In3Ga2AlN6 (Cm), +1% uniaxial strain along [001] | PBE | volume: 14 Å³/atom
Al1 La2 O6 Ru1 (P4/mmm), at 5 GPa | PBE | density of states within about 0.2 eV of the Fermi level: 0.341 states/eV per atom | spin polarisation near the Fermi level: -5.75 %
O8 Ta3 V1 (P2/m) | CHGNet 0.3.0 (machine-learned potential) | lowest optical phonon at the zone centre (negative if imaginary): 53.59 cm⁻¹
Ni8Ge3Si (P-6m2) | PBEsol | energy of formation: -0.4 eV/atom
Co3 Fe1 Ni3 Pt1 (Pmm2), +1.2% uniaxial strain along [010] | PBEsol | density of states within about 0.2 eV of the Fermi level: 1.034 states/eV per atom | spin polarisation near the Fermi level: -67.47 % | largest spin moment on one atom: 2.516 μB | energy relative to the unstrained cell: 1.692 meV/atom | uniaxial stress, positive in tension: 4.085 GPa
trirutile MgBi2O6 | SevenNet-l3i5 (machine-learned potential) | energy of formation: -1.2 eV/atom
rutile titanium dioxide (P42/mnm) | PBEsol | lattice constant a: 4.594 Å | lattice constant c: 2.943 Å | density: 4.271 g/cm³ | mean distance to the nearest neighbour: 1.944 Å | shortest distance from Ti to its first shell of neighbours: 1.944 Å | longest distance from Ti to its first shell of neighbours: 1.977 Å; vs measured: a = 4.58 Å (rutile), density = 4.26 g/cm³ (rutile, white pigment)
Mo1 Na1 O1 S1 (R3m), -1% biaxial strain in the (0001) plane | r2SCAN | strain normal to the (0001) plane: 0.705 %
Al2 La1 O6 Sb1 (R32) | PBEsol | density: 6.418 g/cm³ | mean distance to the nearest neighbour: 1.994 Å | lattice constant a: 5.333 Å | lattice constant c: 12.94 Å | mean distance from the Al site to its 6 nearest neighbours: 1.904 Å
ordered Ba0.5Sr0.5HfO3 (P4/mmm), -1% biaxial strain in the (001) plane | PBEsol | energy relative to the unstrained cell: 3.895 meV/atom | mean in-plane stress, positive in tension: -4.239 GPa
anti-K2NiF4-type Ba4Sb2O, +1.5% uniaxial strain along [110] | MACE-MPA-0 (machine-learned potential) | energy relative to the unstrained cell: 1.327 meV/atom | uniaxial stress, positive in tension: 0.758 GPa
Co1 Fe3 Ni7 Pd1 (Pmm2), +1.5% biaxial strain in the (001) plane | PET-OMat-S (machine-learned potential) | volume: 12 Å³/atom
zirconium monosilicide (F-43m) | r2SCAN (remark: doubtful: it includes the strain energy of another functional's geometry) | energy relative to the Pnma structure: 1304 meV/atom
Bi2 Ge1 S1 Te3, 2D sheet, +3% uniaxial strain in its plane, at right angles to a shortest lattice vector | LDA | energy relative to the unstrained cell: 4.443 meV/atom | uniaxial stress, positive in tension: 2.386 N/m
Ni1 O1 Sr1 Te1 (Cmcm) | PBEsol | volume: 21 Å³/atom
NaMoO3 (R-3c), +0.5% biaxial strain in the (0001) plane | PBEsol | density of states within about 0.2 eV of the Fermi level: 0.214 states/eV per atom